dissociation of adsorbed CH2CHC into adsorbed CHCHC and H on Rh(111) by rev-vdW-DF2 => C-H distance in the transition state (breaking bond) 1.58 Å, magnitude of the transition state's imaginary frequency (rigid slab) 791 cm-1, net Bader charge on the adsorbate in the transition state -0.41 e, zero-point correction to the forward barrier -0.14 eV
reaction Ru(EtCp)(dmpd)* → Ru(cyclo[C(CHCH3)CHCHCHCH])(dmpd)* + H* on Ru(0001) precovered with 10.1 H per nm², 1.59 nm² cell, dmpd: 2,4-dimethylpentadienyl by rev-vdW-DF2 (remark: the search may have missed a lower arrangement of the layer) => C-H distance in the transition state (breaking bond) 1.44 Å, magnitude of the transition state's imaginary frequency (rigid slab) 845 cm-1, net Bader charge on the adsorbate in the transition state -0.03 e, zero-point correction to the forward barrier -0.18 eV
the reaction CH3C(CH3)O* → CH3C(CH2)O* + H* on Mo(110) by rev-vdW-DF2 => C-H distance in the transition state (breaking bond) 1.50 Å, magnitude of the transition state's imaginary frequency (rigid slab) 927 cm-1, net Bader charge on the adsorbate in the transition state -1.03 e, zero-point correction to the forward barrier -0.13 eV